Computed values

r2SCAN gives BaTl2 [P63/mmc] a maximum phonon energy of 14 meV.

r2SCAN predicts that CaCu5-type YCu5 [P6/mmm] has a maximum phonon energy of 36 meV.

r2SCAN predicts that RuYSi [Pnma] has a maximum phonon energy of 45 meV.

r2SCAN gives YCuGe [P63/mmc] a maximum phonon energy of 31 meV.

r2SCAN gives Mg8LaCa3 [R3m] a maximum phonon energy of 36 meV.

PBEsol + spin-orbit coupling gives rock-salt thorium(IV) carbide [Fm-3m] a maximum phonon energy of 59 meV.

PBEsol on HSE06 bands predicts that electrons in Al8SbAs7 [F-43m] has a maximum phonon energy of 48 meV.

PBEsol + spin-orbit coupling gives YGaI [P-3m1] a maximum phonon energy of 32 meV.